Computed values

crystal & space group & case & functional & remark & transverse orbital magnetoresistance Δρ/ρ (averaged over three axes, with field times mean free path at 100 T nm) [%] & transverse orbital magnetoresistance Δρ/ρ (averaged over three axes, with field times mean free path at 1000 T nm) [%] & longitudinal orbital magnetoresistance Δρ/ρ (averaged over three axes, with field times mean free path at 100 T nm) [%] & longitudinal orbital magnetoresistance Δρ/ρ (averaged over three axes, with field times mean free path at 1000 T nm) [%] \\
\hline
BaMgSi & P4/nmm, #129 & r2SCAN-relaxed structure & PBEsol + Boltzmann transport with a constant mean free path & not checked against measurements & 3.2 & 86 & 1.1 & 13 \\
CsCl-type RuSi & - & r2SCAN-relaxed structure & PBEsol + Boltzmann transport with a constant mean free path & not checked against measurements & 3.0 & 58 & 2.3 & 29 \\
LaIr5 & P6/mmm, #191 & r2SCAN-relaxed structure & LAK + Boltzmann transport with a constant mean free path & not checked against measurements & 3.1 & 69 & 1.5 & 22 \\
Mg2Ir5B2As & P4/mbm, #127 & r2SCAN-relaxed structure & r2SCAN + Boltzmann transport with a constant mean free path & not checked against measurements & 4.7 & 76 & 3.6 & 45 \\
NbReSi & P-62m, #189 & r2SCAN-relaxed structure & HSE06 + Boltzmann transport with a constant mean free path & not checked against measurements & 1.9 & 52 & 1.0 & 21 \\
ScCd3 & P6_3/mmc, #194 & r2SCAN-relaxed structure & r2SCAN + spin-orbit coupling + Boltzmann transport with a constant mean free path & not checked against measurements & 1.9 & 60 & 0.52 & 12 \\
LaNiAsO & P4/nmm & r2SCAN structure & r2SCAN + spin-orbit coupling + Boltzmann transport with a constant mean free path & not checked against measurements & 0.53 & 30 & 0.20 & 5.9 \\
MnP-type PtGe & Pnma, #62 & crystal structure from r2SCAN, cell edges b, a, c in order of increasing length & r2SCAN + Boltzmann transport with a constant mean free path & not checked against measurements & 1.2 & 37 & 0.48 & 9.5 \\
TaIrSi & Pnma, #62 & crystal structure from r2SCAN, cell edges b, a, c in order of increasing length & PBEsol + Boltzmann transport with a constant mean free path & not checked against measurements & 1.9 & 67 & 0.78 & 17 \\
SrNi2Al9 & P6/mmm, #191 & r2SCAN-relaxed structure & r2SCAN + spin-orbit coupling + Boltzmann transport with a constant mean free path & not checked against measurements & 1.9 & 53 & 0.77 & 16 \\
La2Cu2In & P4/mbm, #127 & r2SCAN-relaxed structure & r2SCAN + Boltzmann transport with a constant mean free path & not checked against measurements & 3.1 & 56 & 1.3 & 25 \\
YMgAg & P-62m & r2SCAN structure & r2SCAN + spin-orbit coupling + Boltzmann transport with a constant mean free path & not checked against measurements & 1.8 & 43 & 0.99 & 18 \\
CaCu5-type YCu5 & - & r2SCAN-relaxed structure & r2SCAN + Boltzmann transport with a constant mean free path & not checked against measurements & 3.1 & 55 & 1.5 & 20 \\
In & I4/mmm, #139 & r2SCAN-relaxed structure & HSE06 + Boltzmann transport with a constant mean free path & not checked against measurements & 0.80 & 18 & 0.33 & 6.9 \\
V2CAs & P6_3/mmc, #194 & r2SCAN-relaxed structure & HSE06 + Boltzmann transport with a constant mean free path & not checked against measurements & 0.65 & 24 & 0.29 & 10 \\
Ba & Cmcm, #63 & r²SCAN meta-GGA geometry, axes labelled b, c, a from longest to shortest & PBEsol + Boltzmann transport with a constant mean free path & not checked against measurements; the structure isn't fully relaxed; the lattice has imaginary phonons at 295 K in one or more functionals & 2.3 & 74 & 0.60 & 13 \\
RhSi & P2_1/c, #14 & structure optimized with r2SCAN, axes chosen so that c > b > a & r2SCAN + spin-orbit coupling + Boltzmann transport with a constant mean free path & not checked against measurements & 1.0 & 69 & 0.11 & 2.7 \\
YZn5 & P6/mmm, #191 & r2SCAN-relaxed structure & r2SCAN + Boltzmann transport with a constant mean free path & not checked against measurements & 2.3 & 48 & 1.1 & 19 \\
Zr3Cu4Si2 & P-62m & r2SCAN structure & r2SCAN + spin-orbit coupling + Boltzmann transport with a constant mean free path & not checked against measurements & 2.4 & 75 & 0.90 & 14 \\
Sr3In11 & Immm & r2SCAN structure, axes a < b < c & r2SCAN + spin-orbit coupling + Boltzmann transport with a constant mean free path & not checked against measurements & 5.6 & 110 & 2.9 & 40 \\
Hf3Cu4Si4 & Immm, #71 & structure optimized with r2SCAN, axes chosen so that c > b > a & LAK + Boltzmann transport with a constant mean free path & not checked against measurements & 1.6 & 47 & 0.92 & 20 \\
La4Sb3 & I-43d & r2SCAN structure & r2SCAN + spin-orbit coupling + Boltzmann transport with a constant mean free path & not checked against measurements; without dispersion, so weakly bound layers or chains may lie too far apart & 2.0 & 60 & 1.0 & 11 \\
NiHg4 & Im-3m & r2SCAN structure & HSE06 + Boltzmann transport with a constant mean free path & not checked against measurements & 1.9 & 79 & 1.2 & 21 \\
LaPdHg & P-62m & r2SCAN structure & PBEsol + Boltzmann transport with a constant mean free path & not checked against measurements & 2.9 & 68 & 1.4 & 27 \\